{"compound": "tetragonal SrNi2As2", "space_group": "I4/mmm", "system": "(101) face, 3.9 Å film", "method": "rVV10", "EA [eV]": 4.60}
{"compound": "tetragonal CdTeMoO6", "space_group": "P-421m", "system": "two-dimensional (2D) nanosheet, 1 layer", "method": "r²SCAN", "EA [eV]": 4.85}
{"compound": "CsRbAu2Se2", "system": "thin (010)-oriented layer, about 11 Å thick (on the ordered crystal's own axes), with Na for the outermost Rb", "method": "HSE06@PBE", "EA [eV]": 2.60}
{"compound": "4H-silicon carbide", "system": "(10-10) face, 10.7 Å film, hydrogen-capped", "method": "LDA", "EA [eV]": 2.64}
{"compound": "rhombohedral bismuth telluride", "space_group": "R-3m", "system": "two-dimensional (2D) nanosheet, 1 layer", "measured": "Bi2Te3 (R-3m): electron affinity 5.2 eV", "method": "LDA", "EA [eV]": 4.66}
{"compound": "Pd2Pt2Br7Cl", "system": "sheet", "method": "PBEsol", "remark": "doubtful", "EA [eV]": 4.72}
{"compound": "trigonal ordered Ga0.5Al0.5P", "space_group": "P3m1", "system": "(11-20) face, 9.6 Å film", "method": "LDA", "EA [eV]": 4.15}
{"compound": "cristobalite-type germanium dioxide", "space_group": "P41212", "system": "(001) face, 9.0 Å film", "method": "LAK", "EA [eV]": 5.90}